{"compound": "Mg-Ti-Ir-Ga compound MgTiIrGa", "space_group": "F-43m", "method": "DFT (PBEsol)", "bulk modulus [GPa]": 161}
{"compound": "barium palladium nickel silicide (BaPdNiSi)", "space_group": "R3m", "method": "MACE-MPA-0 (machine-learned potential)", "bulk modulus [GPa]": 65}
{"compound": "Ag2Al2S3Se", "space_group": "C2", "method": "DFT (PBEsol)", "bulk modulus [GPa]": 70}
{"compound": "lutetium ruthenium boride (LuRu3B)", "space_group": "Pm-3m", "method": "SevenNet-l3i5 (machine-learned potential)", "bulk modulus [GPa]": 192}